Calculated properties

a mean-field microkinetic model on optB88-vdW//rev-vdW-DF2 (worse than guessing on published processes) predicts that thermal ALD of nickel on a Ni(111) surface from Ni(tmeda)Cl2 (tmeda = N,N,N',N'-tetramethylethylenediamine) followed by N2H4 (doses: 10 Pa for 2 s then 100 Pa for 10 s, with 5 s purges, tmeda: tetramethylethylenediamine) (remark: this model missed its lab check; the model has no sink for the precursor's carbon, so any that stays limits growth; saturation is unsure, as dense layers rebuild the surface; no growth of Ni, with solid Ni3N (which is unstable to its elements at 300 °C, and so stands for an impure film) favoured; that may be false, as this functional puts deposition too far uphill) has a net Ni growth per cycle (100 °C) of 0.00 atoms/nm² and a net Ni growth per cycle (200 °C) of 0.017 atoms/nm².